DFT results

crystal & space group & functional & remark & E$_{form}$ [eV atom⁻¹] \\
\hline
Rh3AuAl4 & P4/mmm & WC & doubtful: it includes the strain energy of another functional's geometry & -0.91 \\